Calculations on Mo2RuNi in Cmmm, no. 65 with MACE-MPA-0 (machine-learned potential) yield a Hill shear modulus of 92.41 GPa, a Hill-averaged Young's modulus of 246.9 GPa, an E − E(P4/mmm) of 36.44 meV per atom, a Hill-averaged Poisson ratio of 0.336, a longitudinal wave velocity of the polycrystalline aggregate of 5.998 km/s and a transverse sound velocity vt of the polycrystalline aggregate of 2.981 km/s.